According to LDA, MgCdZnO3 (Cm) ([001] axis strained uniaxially by +1%) has an energy relative to the unstrained cell of 0.169 meV/atom and a uniaxial stress, positive in tension of 0.441 GPa. At the PBEsol level, Pd2GeSi (Pmn21) shows a density of 8.573 g/cm³, a mean distance to the nearest neighbour of 2.460 Å, a lattice constant a of 3.492 Å, a lattice constant b of 5.661 Å, a lattice constant c of 6.145 Å and a mean distance from the Pd site to its 10 nearest neighbours of 2.687 Å. According to PET-OMat-S+D3(BJ) (machine-learned potential), WMoS2Se2 (P-6m2) (+1% uniaxial strain along [1-100]) (remark: without LO-TO splitting) has a top optical phonon of 419 cm-1. According to r2SCAN, CdSnHg2S4 (Pmmm) has a lattice constant a of 3.945 Å, a lattice constant b of 5.567 Å, a lattice constant c of 7.867 Å, a density of 7.308 g/cm³ and a mean distance to the nearest neighbour of 2.760 Å. According to PBE, PbSnTe2 (R-3m) has a computed band gap of 0.43 eV. According to r²SCAN0, MgAl2SiO6 (P-3m1) ((0001) biaxial strain, ε = -3%) has a computed band gap of 5.37 eV. At the r²SCAN+D3(BJ) level, a freestanding sheet of Ge3Si3P4As2 (remark: doubtful) shows an ionization energy of 5.75 eV. At the SevenNet-l3i5+D3(BJ) (machine-learned potential) level, LaBiAl2O6 (P4/nbm) shows a highest zone-centre vibration of the computed cell of 750.0 cm⁻¹ and an energy relative to the I-42m order of -2.039 meV/atom. According to PBE, orthorhombic Tl-2201 (Cmce) (-2.4% biaxial strain in (001), no Poisson relaxation) has a mean distance to the nearest neighbour of 2.139 Å, a shortest distance from Tl to its first shell of neighbours of 2.026 Å and a longest distance from Tl to its first shell of neighbours of 2.084 Å. At the HSE06@PBE level, a freestanding sheet of H2CdO2 (in-plane strain: +1%, biaxial) shows a computed smallest direct gap of 3.881 eV. At the vdW-DF-cx level, MgZn5Se3Te3 (P3m1) (applied [11-20]–[0001] shear of +3.38%) (remark: doubtful: the differences between the cells may be largely numerical noise or rounding) shows a mean electron mass of 0.12 m_e. According to PET-OMat-S (machine-learned potential), Fe6CoPt (P4/mmm) ((001) biaxial strain, ε = +3%) has a volume of 12.6 Å³/atom.